Calculated properties

crystal	space group	system	method	remark	result
interstitial O at the (131) twin boundary in C54 TiSi2	-	2.74 solute atoms per nm², with a the shortest axis and c the longest	r2SCAN	-	shortest O-Si distance 1.78 Å; shortest O-Ti distance 2.07 Å; Bader charge of the O solute -1.70 e; expansion normal to the boundary, relative to the clean one 0.15 Å
hexagonal dipalladium silicide (Pd2Si)	P-62m	O_i, ground-state configuration, O in 2-fold Si coordination, matrix Si forced out of lattice positions	r2SCAN	-	shortest O-Si distance 1.68 Å; distance of O from the nearest ideal Si site (an occupied one) 1.08 Å; distance of O from the nearest vacated Si site 2.5 Å
cubic cobalt monosilicide (CoSi)	P213	oxygen interstitial migration, rate-limiting transition state for 3D diffusion, O with 2 Si and 1 Co neighbors	r2SCAN	-	shortest O-Si distance 1.65 Å; shortest O-Co distance 1.82 Å; distance of O from the nearest ideal Si site 1.24 Å; length of O's hop 1.03 Å
interstitial oxygen impurity at the 61.9° asymmetrical (1 -5 5)/(-7 -1 1) boundary (Σ = 17) in CoSi2 (fluorite structure)	-	site 55 of 77, sorted from most to least stable with an ML potential, 0.99 solute atoms nm⁻²	r2SCAN	may depend on the cell's size; without spin, though a magnetic state lies lower	shortest O-Si distance 1.71 Å; Bader charge of the O solute -1.61 e; Voronoi volume of the O solute 9.6 Å³